Crystal; Case; Functional; Surface energy [J/m²]; measured
bcc tungsten(111) surface; 6.4 Å thin film; SevenNet-l3i5 (machine-learned potential); 4.94; W (Im-3m): mean surface energy 2.9 J/m²
rocksalt tantalum carbide(001) surface; 9.0 Å thin film; optB88-vdW; 1.95; TaC (phase not stated): mean surface energy 1.29 J/m² (1373 K)